Simulation summary

H-terminated Si(100)-(2×1) (one H per dimer atom), Zr atom (in Cl3Zr; bonded to 3 Cl, and to Si of the surface) of the adsorbed product of the step Si-H* + ZrCl4 → Si-ZrCl3* + HCl, adsorbate coverage of 0.85 per nm² by r²SCAN ΔSCF on r²SCAN+rVV10 geometries (remark: not checked against measurements; the product may have lower forms; less sure for a transition metal in a compound) => initial-state contribution to the Zr 3d5/2 core-level shift relative to Zr bonded to 4 Cl in gas-phase ZrCl4 -0.64 eV